compound; space group; system; theory; result
cubic TiNiSi; F-43m, No. 216; -3.6% (110) biaxial strain, out-of-plane dimension fixed; DFT-PBE; lowest Γ-point phonon frequency excluding acoustic modes (imaginary reported as negative) 319.4 1/cm
hexagonal Mg2Pd; P6222, No. 180; -; MACE-MPA-0 (machine-learned potential); "elastic modulus C44 16.02 GPa; Voigt-Reuss-Hill Poisson ratio ν_VRH 0.331; longitudinal wave speed cL in a polycrystal 4.683 km/s; transverse sound velocity vt of the polycrystalline aggregate 2.355 km/s; Debye temperature derived from elastic moduli 293.1 K"